Q: What does BLYP give for Y8ZnAl2 [P-1, No. 2]?
A: The density of states within about 0.4 eV of the Fermi level is 1.120 states/eV per atom.